RuCd2 (space group I4/mcm) was studied in GAM, where its heat of formation equals 0.39 eV per atom. Within LDA, Li<sub>2</sub>InO<sub>2</sub>F (space group P-3m1) is found to have a heat of formation of -2.34 eV per atom.